Within r2SCAN+rVV10 with HSE06 band edges, the point defect Sr<sub>i</sub> in strontium thorium bromide (SrThBr<sub>6</sub>) [Pmma] (remark: further charges may be stable) is found to have an unpaired-spin count for q = +2 of 0.00 and an unpaired-spin count for q = +1 of 1. Within r2SCAN with HSE06 band edges, Li on Mg's site in Mg2ZnO3 [P-3m1] (remark: further charges may be stable) is found to have an unpaired-spin count for q = 0 of 1 and an unpaired-spin count for q = -1 of 0.00. The point defect F<sub>O</sub> in LaVO<sub>4</sub> (lanthanum orthovanadate) [P2<sub>1</sub>/c] (Wyckoff 4e, x = 0.39, y = 0.22, z = 0.12) was studied in r2SCAN with HSE06 band edges (remark: further charges may be stable), where its unpaired-spin count for q = +1 equals 0.00 and its unpaired-spin count for q = 0 equals 1. Within r2SCAN with HSE06 band edges, the point defect Zr<sub>Si</sub> in baghdadite (Ca<sub>3</sub>O<sub>9</sub>Si<sub>2</sub>Zr) (Wyckoff 4e, x = 0.17, y = 0.62, z = 0.68) is found to have an unpaired-spin count for q = +3 of 1, an unpaired-spin count for q = +2 of 0.00, an unpaired-spin count for q = +1 of 1, an unpaired-spin count for q = 0 of 0.00, an unpaired-spin count for q = -1 of 1 and an unpaired-spin count for q = -3 of 1.